GGA-PBE run on Ge3 Sn2 Te5 in Cm, (001)-plane biaxial strain: +0.8% finished: atomic volume = 30.3 Å³/atom
MACE-MPA-0 (machine-learned potential) run on Mo1 O4 Sn1 in Cmmm, (001)-plane biaxial strain: +1% finished: atomic volume = 12.5 Å³/atom